Simulation summary

| Formula | Space group | Case | Functional | Remark | Result |
|---|---|---|---|---|---|
| hexagonal HfCuGa | P6̄2m | - | LDA (VWN) | - | electronic DOS in a window of about ±0.2 eV centered on the Fermi energy 0.292 states/eV per atom |
| orthorhombic TiTaMo₄ | Cmmm | - | PBEsol | - | electronic DOS in a window of about ±0.2 eV centered on the Fermi energy 0.574 states/eV per atom |
| orthorhombic TiAl₂ | Cmmm | - | optB86b-vdW | - | electronic DOS in a window of about ±0.2 eV centered on the Fermi energy 0.445 states/eV per atom |
| Nb2AlC MAX phase | P63/mmc | +2.4% uniaxial strain along [11-20] | AM05 | - | electronic DOS in a window of about ±0.2 eV centered on the Fermi energy 0.402 states/eV per atom |
| RuCo7 | Pmmm | - | PBEsol | - | electronic DOS in a window of about ±0.2 eV centered on the Fermi energy 1.361 states/eV per atom; near-EF spin polarization -40.01 %; maximum spin magnetic moment on a single atom 1.718 Bohr magnetons |
| Cr3Rh4 | I4/mmm | +3% biaxial strain in the (001) plane | LAK | - | electronic DOS in a window of about ±0.2 eV centered on the Fermi energy 1.122 states/eV per atom |
| hexagonal U₂Ta | P6/mmm | - | HSE06 | - | electronic DOS in a window of about ±0.2 eV centered on the Fermi energy 0.961 states/eV per atom; avg. Fermi velocity vF 3.388 10⁵ m/s |
| Ga3Al2P4Bi | R3m | - | r2SCAN | - | electronic DOS in a window of about ±0.2 eV centered on the Fermi energy 0.088 states/eV per atom |
| orthorhombic Mg₂LaRh | Cmcm | - | LDA (VWN) | - | electronic DOS in a window of about ±0.2 eV centered on the Fermi energy 0.640 states/eV per atom |
| orthorhombic Nb₃FeCu | Fmmm | biaxially strained by -0.75% in the (001) plane | r2SCAN | - | electronic DOS in a window of about ±0.2 eV centered on the Fermi energy 1.119 states/eV per atom; E(ε) − E(0) 1.083 meV atom⁻¹; mean biaxial stress (tension positive) -1.342 GPa |
| hexagonal SnSe | P6₃/mmc | lattice fixed to that of SnS | HSE12s | - | electronic DOS in a window of about ±0.2 eV centered on the Fermi energy 0.181 states/eV per atom; avg. Fermi velocity vF 8.079 10⁵ m/s |
| tetragonal VCu | P4/mmm | lattice fixed to that of VRh | SCAN | - | electronic DOS in a window of about ±0.2 eV centered on the Fermi energy 1.266 states/eV per atom; avg. Fermi velocity vF 3.037 10⁵ m/s |
| RhHf | Pm-3m | - | rSCAN | - | electronic DOS in a window of about ±0.2 eV centered on the Fermi energy 0.851 states/eV per atom; avg. Fermi velocity vF 5.859 10⁵ m/s |
| trigonal AgCu₂LaBi₂ | P3̄m1 | - | HSE06 | - | electronic DOS in a window of about ±0.2 eV centered on the Fermi energy 0.062 states/eV per atom |
| cubic MnCuCoAl | F4̄3m | - | PBEsol | - | electronic DOS in a window of about ±0.2 eV centered on the Fermi energy 0.685 states/eV per atom; avg. Fermi velocity vF 4.131 10⁵ m/s; near-EF spin polarization -25.34 %; Voigt–Reuss–Hill shear modulus 61.19 GPa; Young's modulus (Voigt–Reuss–Hill average) 163.3 GPa; C11 187.4 GPa |
| Pt2AgIn4 | R-3m | - | HISS | - | electronic DOS in a window of about ±0.2 eV centered on the Fermi energy 0.319 states/eV per atom |
| Sc3Cu4 | I4/mmm | +1.6% biaxial strain in the (001) plane | PBEsol | - | electronic DOS in a window of about ±0.2 eV centered on the Fermi energy 0.715 states/eV per atom; near-EF spin polarization 39.55 %; maximum spin magnetic moment on a single atom 0.218 Bohr magnetons; E(ε) − E(0) 2.996 meV atom⁻¹; mean biaxial stress (tension positive) 1.791 GPa |
| hexagonal Zr₆NiSe₂ | P6̄2m | - | r2SCAN | - | electronic DOS in a window of about ±0.2 eV centered on the Fermi energy 0.556 states/eV per atom |
| hexagonal Ti₄C₂AsSe | P6̄m2 | - | r2SCAN | - | electronic DOS in a window of about ±0.2 eV centered on the Fermi energy 0.412 states/eV per atom |
| trigonal PdTe₂ | P3̄m1 | biaxially strained by +1.5% in the (101̄0) plane | HSE06 | - | electronic DOS in a window of about ±0.2 eV centered on the Fermi energy 0.368 states/eV per atom; avg. Fermi velocity vF 6.533 10⁵ m/s; E(ε) − E(0) 3.385 meV atom⁻¹; mean biaxial stress (tension positive) 1.439 GPa |
| tetragonal IrPtNi₃Al₅ | P4mm | - | BLYP | - | electronic DOS in a window of about ±0.2 eV centered on the Fermi energy 0.330 states/eV per atom |
| tetragonal Mn₂IrCo₃Ga₂ | P4̄m2 | - | PBEsol | - | electronic DOS in a window of about ±0.2 eV centered on the Fermi energy 0.530 states/eV per atom; near-EF spin polarization 79.84 %; maximum spin magnetic moment on a single atom 2.712 Bohr magnetons |
| tetragonal WIn₈ | I4/mmm | - | HSEsol | - | electronic DOS in a window of about ±0.2 eV centered on the Fermi energy 0.530 states/eV per atom |
| tetragonal RbKSc₂P₂O | I4mm | lattice fixed to that of RbKSc₂As₂O | BEEF-vdW | - | electronic DOS in a window of about ±0.2 eV centered on the Fermi energy 0.155 states/eV per atom |
| tetragonal UIr₂Ge₂ | I4/mmm | biaxially strained by +3% in the (001) plane | LDA | not the ground state | electronic DOS in a window of about ±0.2 eV centered on the Fermi energy 2.264 states/eV per atom; near-EF spin polarization 73.87 %; maximum spin magnetic moment on a single atom 1.918 Bohr magnetons |
| trigonal HfWS₂Se₂ | P3̄m1 | - | r2SCAN+SOC | - | electronic DOS in a window of about ±0.2 eV centered on the Fermi energy 0.278 states/eV per atom |
| Hf2Co2Pt | P4/mbm | - | r2SCAN | - | electronic DOS in a window of about ±0.2 eV centered on the Fermi energy 0.629 states/eV per atom; near-EF spin polarization 6.46 %; Voigt–Reuss–Hill shear modulus 66.00 GPa; Young's modulus (Voigt–Reuss–Hill average) 176.0 GPa; C11 255.7 GPa; C12 142.1 GPa |
| cubic Mo₃Cu | Pm3̄n | - | SCAN+rVV10 | - | electronic DOS in a window of about ±0.2 eV centered on the Fermi energy 0.766 states/eV per atom |
| Ta2MnFeIr2Al2 | P-4m2 | - | HSE06 | - | electronic DOS in a window of about ±0.2 eV centered on the Fermi energy 0.113 states/eV per atom; near-EF spin polarization 95.95 %; maximum spin magnetic moment on a single atom 1.808 Bohr magnetons |
| tetragonal HfPd₂In | P4/mmm | +0.75% [100] uniaxial strain | MS-PBEl | - | electronic DOS in a window of about ±0.2 eV centered on the Fermi energy 0.477 states/eV per atom; avg. Fermi velocity vF 4.356 10⁵ m/s; E(ε) − E(0) 0.247 meV atom⁻¹; uniaxial stress σ (positive in tension) 0.489 GPa |
| FeRh4AuGa2 | P4/mmm | -3% biaxial strain in the (001) plane | r2SCAN | - | electronic DOS in a window of about ±0.2 eV centered on the Fermi energy 0.567 states/eV per atom; near-EF spin polarization -7.05 %; maximum spin magnetic moment on a single atom 3.329 Bohr magnetons; element-resolved orbital moment for the most magnetic element 0.058 Bohr magnetons |
| cubic Ru₅Ni₃ | Im3̄m | - | HSE06 | - | electronic DOS in a window of about ±0.2 eV centered on the Fermi energy 0.686 states/eV per atom; near-EF spin polarization -7.73 %; maximum spin magnetic moment on a single atom 1.554 Bohr magnetons |